{"compound": "Co-Au-In compound CoAuIn", "space_group": "#74", "method": "BLYP", "density of states within about 0.2 eV of the Fermi energy [states/eV per atom]": 1.092}